crystal; space group; system; functional; result
AgZn2AlSe4; I-42m, #121; -; HSE06; computed band-gap energy 2.16 eV
Cu12InGaSn2; P-6m2, #187; -; r²SCAN-L; density of states N(E) averaged over approximately EF ± 0.4 eV 0.292 states/eV per atom
Ta2Nb2Ru5Co; Cm, #8; -; GAM; density of states N(E) averaged over approximately EF ± 0.4 eV 0.644 states/eV per atom
Mo2V2S5Te3; Cm, #8; -; HSE06+D3(BJ); density of states N(E) averaged over approximately EF ± 0.4 eV 0.314 states/eV per atom
MnFe3Co; Cmmm, #65; -; PBEsol; heat of formation 0.02 eV per atom
In9SnBi2; P4/mmm; neutral In vacancy (site 2 of 4), 24-atom cell; PBEsol; density of states N(E) averaged over approximately EF ± 0.4 eV 0.522 states/eV per atom
TaMo4S10; Cm, #8; free-standing 2D crystal, 1L; rev-vdW-DF2; density of states N(E) averaged over approximately EF ± 0.2 eV 0.236 states/eV per atom
SnO; Pca21, #29; -; r²SCAN+rVV10; "a 5.343 Å; unit-cell parameter b 5.618 Å; unit-cell parameter c 5.069 Å"